Calculated properties

Formula	Space group	System	Functional	Remark	Result
B2NP	P-4m2	+2% uniaxial strain along [001], other dimensions held	HSE03	-	theoretical band gap 1.24 eV
Ti3Rh	Cmcm	-	vdW-DF	-	energy of formation -0.45 eV/atom
ordered AlAs0.25Sb0.75	Pmm2	-	PET-OMat-S (machine-learned potential)	-	elastic Debye temperature 297.9 K
Hf2SiGeO8	I-4m2	-	DD-PBE0	-	theoretical band gap 7.73 eV
ordered Cs0.5Rb0.5PbBr3	Pmn21	-	r²SCAN+rVV10	-	theoretical band gap 3.20 eV
SnPtGe	F-43m	-	r2SCAN meta-GGA	-	density 10.44 g/cm³; mean distance to the nearest neighbour 2.713 Å; lattice constant a 6.264 Å; mean distance from the Pt site to its 8 nearest neighbours 2.713 Å
MoPd5	P-62m	-	EAM (force field)	without LO-TO splitting	top optical phonon 198 cm-1
LaYGaAl	F-43m	-	DFT (PBEsol)	without LO-TO splitting	top optical phonon 234 cm-1